First-principles data

At the r2SCAN+U level, Mn3Al8O18 (P2/c, no. 13) (remark: the magnetic order is undecided) shows a magnetization M of 0.10 Bohr magnetons per atom.

According to r2SCAN, Tl2BaF8 (C2/m, no. 12) has a magnetization M of 0.00 Bohr magnetons per atom.